crystal; system; theory; remark; principal ¹⁷⁷Hf hyperfine value (smallest in size) [MHz]; principal ¹⁷⁷Hf hyperfine value (middle in size) [MHz]; principal ¹⁷⁷Hf hyperfine value (largest in size) [MHz]
monoclinic HfO2; Ta at the Hf position neighboring S at the O position (Ta_Hf–S_O), charge -1, spin 1, on the O site with 3 Hf at a mean 2.08 Å, about C1 symmetry, nucleus: Hf with 7 O at 2.06 to 2.25 Å, 3.32 Å from the atom with the most spin; DFT-HSE06; "hardly checked against measurements for such a metal; the isotropic part lacks core polarization"; 5.20; 5.48; 5.68